Simulation summary

crystal, symmetry, case, functional, remark, largest displacement magnitude among host-lattice atoms [Å]
WMoS3Se, P3m1, "neutral O interstitial, 24-atom cell", PBE+D3(BJ), -, 0.748
ordered Ge2.5Si0.5N4, "Pm, no. 6", "neutral O interstitial, 28-atom cell", DFT (PBE), -, 0.516
LuTiSi, "P4/nmm, no. 129", "neutral O interstitial, 24-atom cell", DFT (r2SCAN), -, 0.234
Hf4SiCN2, "C2/m, no. 12", "neutral C self-interstitial, 24-atom cell", DFT (PBE), -, 0.246
hexagonal La2O3, P-3m1, "neutral Cu interstitial, 30-atom cell", DFT (PBEsol), -, 0.188
CuZnS2, "P3m1, no. 156", "neutral Li interstitial, under +2% of biaxial strain in the (0001) plane, 36-atom cell", DFT (PBEsol), -, 0.116
MgRuN2, R3m, "neutral H interstitial, 28-atom cell", DFT (r2SCAN), -, 0.244
ordered Ge0.75Si0.25, "Cm, no. 8", "neutral Si self-interstitial, 36-atom cell", DFT (PBEsol), -, 2.400
NbSiC2, "R3m, no. 160", "neutral O interstitial, 28-atom cell", DFT (r2SCAN), -, 0.517
Se, "P3121, no. 152", "neutral Li interstitial, 27-atom cell", DFT (LDA), -, 0.204
Pt2Si3C3Sn2, "P3m1, no. 156", "neutral C-site vacancy (next to 1 Si), 40-atom cell", DFT (PBEsol), -, 0.117
Ca2Y2CAs2, "P-6m2, no. 187", "neutral H interstitial, 28-atom cell", DFT (PBEsol), -, 0.164
Si3C, "P-4m2, no. 115", "neutral Si-site vacancy (next to 2 C), 32-atom cell", DFT (PBE), -, 0.508
ordered Si0.5Ge0.5, "P3m1, no. 156", "neutral Ge self-interstitial, under +1.5% of biaxial strain in the (0001) plane ({111} on the underlying cubic axes), 24-atom cell", DFT (PBEsol), -, 1.407
SD-Li2PNO2, -, "neutral N self-interstitial, 48-atom cell", DFT (r2SCAN), -, 0.781
Hf3Si3P8, "Imm2, no. 44", "neutral P self-interstitial, 28-atom cell", DFT (LDA), -, 0.218
Al2GaBNP3, "Amm2, no. 38", "neutral B self-interstitial, 32-atom cell", DFT (PBEsol), -, 0.771
Li8PbO6, R-3, "neutral Li interstitial, 30-atom cell", DFT (PBEsol), doubtful: the result may have an error that comes from the set-up or the analysis, 1.897
Hf2ZrS4Se2, "C2/m, no. 12", "neutral Zr self-interstitial, 27-atom cell", r²SCAN+D3(BJ), -, 0.123
Al2Ga2PSb3, "Amm2, no. 38", "neutral P self-interstitial, 32-atom cell", DFT (PBEsol), -, 1.517
SrCaAu4O8, "I-4, no. 82", "neutral O-site vacancy (site 1 of 2), 28-atom cell", DFT (PBEsol), -, 0.329
ZnHfSb2, "R3m, no. 160", "neutral Hf self-interstitial, 28-atom cell", DFT (PBE), -, 2.383
Ga5AlN4As2, "P3m1, no. 156", "neutral Al self-interstitial, 36-atom cell", DFT (r2SCAN), -, 1.761
ordered Sb2S1.5Se1.5, "Pm, no. 6", "neutral S self-interstitial, 40-atom cell", r²SCAN+D3(BJ), -, 0.942
ZrVSe4, Pc, "neutral V interstitial, 24-atom cell", DFT (PBEsol), -, 0.436
Ti8C5, R-3m, "neutral B interstitial, 26-atom cell", DFT (PBE), -, 0.077
hexagonal close-packed Zr, -, "neutral H interstitial, 36-atom cell", DFT (PBEsol), -, 0.033
Tl3AsSe3, R3m, "neutral As interstitial, 28-atom cell", DFT (r2SCAN), -, 1.218
AgP2, "P21/c, no. 14", "neutral Li interstitial, 24-atom cell", DFT (PBEsol), -, 0.540
ordered Sn0.5Ge0.5O2, "Cmmm, no. 65", "neutral Li interstitial, 24-atom cell", DFT (PBEsol), -, 0.204
SnSi7C6Ge2, "Pm, no. 6", "neutral Sn antisite on the Si site (site 7 of 7), 32-atom cell", DFT (r2SCAN), -, 0.211
SrAl4O7, "C2/c, no. 15", "neutral O self-interstitial, 24-atom cell", DFT (PBEsol), -, 0.842